Simulation summary

[WO2(C3H2O4)2]2− in water, distorted octahedral, singlet, ligand bound by 4 carboxyl O; ligand, in any protonation state: malonate by ωB97M-V/SMD//B3LYP-D4 with no outer waters -> HOMO energy -10.083 eV, LUMO energy (may be a diffuse state) 0.517 eV, continuum solvation energy -687.8 kJ/mol, dipole moment (about the center of mass) 0.54 D
aqueous species Ce(C4H4O5)(H2O)6⁺, tricapped trigonal prismatic, doublet, ligand bound by 1 alcohol OH and 2 carboxyl O, protonated at coordinated alcohol O; ligand, in any protonation state: L-malate by ωB97M-V/SMD//B3LYP-D4 with no outer waters -> HOMO energy -8.804 eV, LUMO energy (may be a diffuse state) 0.334 eV, continuum solvation energy -547.4 kJ/mol, dipole moment (about the center of mass) 26.50 D
water-solvated [Hf(C4H4O4)(OH)2(H2O)2] complex, octahedral, singlet, ligand bound by 2 carboxyl O; ligand, in any protonation state: succinate by ωB97M-V/SMD//B3LYP-D4 with no outer waters -> HOMO energy -10.172 eV, LUMO energy (may be a diffuse state) 0.582 eV, continuum solvation energy -222.6 kJ/mol, dipole moment 14.97 D
Zn(H2PO4)3(H2O)3⁻ (aq), octahedral, singlet, ligand bound by 2 phosphoryl O and 1 phosphoryl OH, protonated at coordinated phosphoryl O and phosphoryl O ×5; ligand, in any protonation state: phosphate by ωB97M-V/SMD//B3LYP-D4 with no outer waters -> HOMO energy -10.278 eV, LUMO energy (may be a diffuse state) 0.481 eV, continuum solvation energy -357.1 kJ/mol, dipole moment (about the center of mass) 21.26 D
[In(C5H8NO2)(H2O)4]²⁺(aq), octahedral, singlet, ligand bound by 1 amine N and 1 carboxyl O; ligand, in any protonation state: L-prolinate by ωB97M-V/SMD//B3LYP-D4 with no outer waters -> HOMO energy -10.255 eV, LUMO energy (may be a diffuse state) 0.009 eV, continuum solvation energy -1034.2 kJ/mol, dipole moment (about the center of mass) 22.02 D
aqueous [Ti(SO4)(H2O)5]⁺, octahedral, doublet, ligand bound by 1 sulfuryl O; ligand, in any protonation state: sulfate by ωB97M-V/SMD//B3LYP-D4 with no outer waters -> HOMO energy -9.204 eV, LUMO energy (may be a diffuse state) 0.293 eV, continuum solvation energy -592.6 kJ/mol, dipole moment (about the center of mass) 31.89 D
aqueous [TiO(C9H6NO)(OH)3]²⁻, distorted octahedral, singlet, ligand bound by 1 phenolic O and 1 ring N; ligand, in any protonation state: 8-hydroxyquinolinate by ωB97M-V/SMD//B3LYP-D4 with no outer waters -> HOMO energy -7.359 eV, LUMO energy (may be a diffuse state) 0.450 eV, continuum solvation energy -892.0 kJ/mol, dipole moment (about the center of mass) 22.94 D
water-solvated [Fe(CH2N5)2(H2O)4] complex, octahedral, quintet, ligand bound by 2 ring N; ligand, in any protonation state: 5-aminotetrazolate by ωB97M-V/SMD//B3LYP-D4 with no outer waters -> HOMO energy -8.544 eV, LUMO energy (may be a diffuse state) 0.670 eV, continuum solvation energy -182.7 kJ/mol, dipole moment 9.32 D
Ni(C2H4NO2)3⁻ (aq), octahedral, triplet, ligand bound by 3 amine N and 3 carboxyl O; ligand, in any protonation state: glycinate by ωB97M-V/SMD//B3LYP-D4 with no outer waters -> HOMO energy -8.781 eV, LUMO energy (may be a diffuse state) 0.910 eV, continuum solvation energy -376.0 kJ/mol, dipole moment (about the center of mass) 13.81 D
VO(C6H5O7)(OH)(H2O)⁻ (aq), distorted octahedral, singlet, ligand bound by 1 alcohol O and 2 carboxyl O, protonated at carboxyl O; ligand, in any protonation state: citrate by ωB97M-V/SMD//B3LYP-D4 with no outer waters -> HOMO energy -9.996 eV, LUMO energy (may be a diffuse state) -0.725 eV, continuum solvation energy -268.2 kJ/mol, dipole moment (about the center of mass) 9.20 D
aqueous species Zr(C2O4)(OH)(H2O)4⁺, pentagonal bipyramidal, singlet, ligand bound by 2 carboxyl O; ligand, in any protonation state: oxalate by ωB97M-V/SMD//B3LYP-D4 with no outer waters -> HOMO energy -10.232 eV, LUMO energy (may be a diffuse state) 0.427 eV, continuum solvation energy -561.1 kJ/mol, dipole moment (about the center of mass) 30.99 D
water-solvated [RuO(SO4)(H2O)4] complex, octahedral, triplet, ligand bound by 1 sulfuryl O; ligand, in any protonation state: sulfate by ωB97M-V/SMD//B3LYP-D4 with no outer waters -> HOMO energy -9.454 eV, LUMO energy (may be a diffuse state) -0.548 eV, continuum solvation energy -298.6 kJ/mol, dipole moment 23.64 D